When Sr2IrAuC (P4/mmm) is calculated with r²SCAN, the unscreened plasma energy of free electrons is 4.43 eV, the least unscreened plasma energy over polarisations is 2.30 eV, the lowest plasmon is 12.85 eV, the sunlight absorbed by an opaque piece is 51 %, the daylight through a 10 nm film is 37 % and the width of hyperbolic range is 0.58 eV.

We ran r²SCAN on Pt<sub>3</sub>Ba<sub>2</sub>SbO<sub>12</sub> (R-3m, rhombohedral) and found that its mean Bader charge (Ba) is 1.71 e, its mean Bader charge (Pt) is 1.86 e, its mean Bader charge (Sb) is 3.05 e and its mean Bader charge (O) is -1.00 e.